When VSi2 [I4/mmm] is calculated with DFT (PBE) (remark: doubtful: it includes the strain energy of another functional's geometry), the energy relative to the P6422 structure is 68.48 meV/atom.
We ran LAK on stishovite (SiO2) [P42/mnm] and found that its energy relative to the P6422 structure is 215.4 meV/atom.
When fluorite TiO2 [Fm-3m] is calculated with SevenNet-l3i5 (machine-learned potential), the energy relative to the P6422 structure is 252.2 meV/atom.